First-principles data

Crystal  Space group  Method  Remark  Energy of mixing from Mo2Se3Te and Mo2Se3S in the P-1 structure [meV/atom]
triclinic Mo4Se6TeS  P1  OFR2  doubtful: it includes the strain energy of another functional's geometry  2.271